1. a-InGaZnO4 (cooling rate 270 K/ps), In atom (bonded to 6 O; 3.58 Å from the defect) at an O vacancy holding one H (charge -1; as H on metal; the missing O was bonded to 1 In, 1 Ga and 1 Zn; nearest metals Zn at 1.6 Å, In at 2.0 Å, Ga at 2.5 Å, Zn at 3.1 Å and Zn at 3.5 Å): r²SCAN (remark: such values missed their lab check, which had only other elements; a learned potential made the glass; it may ionize in a larger cell; metals trap two of the electrons, and in HSE06 such forms are almost never as stable as charge +1; includes a lasting rearrangement of the glass) C_Q(¹¹⁵In) 314 MHz, EFG asymmetry parameter η 0.35
2. Ge [Fd-3m], recoiling Ge atom, bonded to 4 Ge, 144-atom cell at 0 K, kicked along [-1 -0.52 -0.09], 43° from pointing at a bonded neighbour, on a line that passes 1.2 Å from the Ge atom 3.8 Å ahead, one trajectory after a recoil of 17.2 eV: r²SCAN molecular dynamics ΔE_pot at 664.62 fs (relative to the pristine crystal) 10.37 eV, ΔE_pot at 1002.12 fs (relative to the pristine crystal) 8.41 eV
3. amorphous Al2O3 surface with an OH density of 7.2 nm⁻², etch step *Al + *OH + HF(g) + NH3(g) → *Al-F + H2O(g) + NH3(g) (HF turning OH into H2O, with NH3 as the proton's relay), 1.11 nm² surface cell: r²SCAN+rVV10 (remark: not checked against measurements; one patch of a glass that a learned potential made; other bonds change too; the surface is metastable, as it has a lower form) minimum ΔE_rxn over the sites sampled (separated reactants → separated products) -0.73 eV
4. OH-terminated amorphous SiO2 (4.1 OH nm⁻²), N atom (in C8H25MoN4; bonded to H, 2 C and Mo) of reacted Mo(NMe2)4 (turned into C8H25MoN4 (with H from the slab, on O)), adsorbate coverage of 0.69 per nm²: PBEsol ΔSCF on r²SCAN+rVV10 geometries (remark: its lab check passed, but had no case like this; one small patch, and a learned potential made the glass; the surface is metastable, as it has a lower form; other products may be lower) BE(N 1s) relative to E_vac of the surface prior to adsorption (single-line experimental calibration) 404.94 eV
5. the reaction cyclo[C(CCH)CHCHCHCHCH]* + O* → cyclo[C(CCH)CCHCHCHCH]* + OH* on Mo(110): harmonic transition-state theory on RPBE//rev-vdW-DF2 base-10 logarithm of the per-site forward rate constant in s⁻¹ at 200 °C and unit coverages -5.4, base-10 logarithm of the per-site forward rate constant in s⁻¹ at 300 °C and unit coverages -2.2, base-10 logarithm of the per-site forward rate constant in s⁻¹ at 400 °C and unit coverages 0.1, log10 of the reverse rate constant in s⁻¹ at 300 °C, per site at unit coverages 9.0
6. gas-phase reaction CH3CH(OH)CH2NCH2 → CH3CHOH + CH2NCH2: a collision-limit estimate on ωB97M(2)//PBE0-D3(BJ) with Lindemann falloff (remark: not checked against measurements) log k upper limit (base 10, k in s⁻¹) at 300 °C and 100 Pa N2 -9.5
7. monolayer SnS in the SnS-type structure, +4% armchair strain, transverse lattice parameter fixed, optimized from a polar starting geometry: r²SCAN+rVV10 (remark: not checked against measurements) d_min(Sn–S) for Sn with CN = 5 2.57 Å, longest Sn-S distance for 5-coordinate Sn 3.44 Å
8. amorphous InGaZnO_x (In/Ga/Zn molar ratio 1/1/4), O atom (bonded to 2 In and 2 Zn at 1.96 to 2.13 Å), quenched structure 1, no defects: HSE06 on r²SCAN geometries (remark: such values missed their lab check; a learned potential made the glass; the sign means little, as η is near 1) NQCC C_Q for ¹⁷O 3.09 MHz